Calculations on Zr2Bi (Cmcm, orthorhombic) with r²SCAN yield a reflectance at 450 nm of 48 %, a reflectance at 550 nm of 48 %, a reflectance at 633 nm of 51 % and a reflectance at 650 nm of 52 %.